Simulation summary

Crystal & Symmetry & Case & Theory & Remark & Result \\
\hline
interfacial Ta in the Mo(110)/N-TiN(111) coincidence interface (N-terminated TiN) & - & substituting on the most compressed Mo site, one solute atom per 0.98 nm², matched at 14:13 surface cells, rotated by 0.8°, TiN strained by 0.2% and -2.7% & DFT-r2SCAN & not checked against measurements; an idealized interface, with no sites tried inside the TiN & ΔE_seg (bulk Mo substitutional reference, negative = exothermic segregation) -0.54 eV \\
In-Ga-Zn oxide (amorphous, 3:1:2 metal atomic ratio) & - & O atom (bonded to 3 In; 2.90 Å from the defect) at interstitial H (charge -1; as H on metal; nearest metals In at 1.7 Å, Ga at 2.9 Å, In at 3.0 Å, In at 3.4 Å and In at 3.4 Å) & DFT-r2SCAN & such values missed their lab check; a learned potential made the glass; usually not the lowest form at this charge & ¹⁷O C_Q 3.88 MHz; electric field gradient asymmetry parameter 0.86 \\
Hf5Sn3 & P63/mcm & r2SCAN structure & r²SCAN+SOC + Boltzmann transport with a constant mean free path & the same calculation in r2SCAN missed its lab check & ordinary low-field Hall coefficient RH for B ∥ a at 295 K (negative for electrons) -1.67 ×10⁻¹⁰ m³/C; ordinary Hall resistivity per unit field ρH/B at 295 K for weak B along c (negative for electron-like conduction) 10.8 ×10⁻¹⁰ m³/C; directional mean of the ordinary Hall coefficient for ωcτ ≪ 1 at 295 K (RH < 0 for electrons) 2.48 ×10⁻¹⁰ m³/C \\
gas-phase reaction MoO2Br2 + Si(NH2)4 → MoO(NHSi(NH2)3)(OH)Br2 & - & second reactant: a molecular model of an amino group; surface modeled: silicon nitride & transition-state theory with Eckart tunneling on PBE0-D3(BJ)//ωB97X-D3(BJ) (ωB97X-V for some structures) & not checked against measurements; another of the model's groups binds in the highest saddle, which may lie too low & log₁₀[k∞(100 °C)/(cm³ molec⁻¹ s⁻¹)] -22.1; log₁₀[k∞(200 °C)/(cm³ molec⁻¹ s⁻¹)] -20.8; log₁₀[k∞(300 °C)/(cm³ molec⁻¹ s⁻¹)] -19.9; log₁₀[k∞(400 °C)/(cm³ molec⁻¹ s⁻¹)] -19.3 \\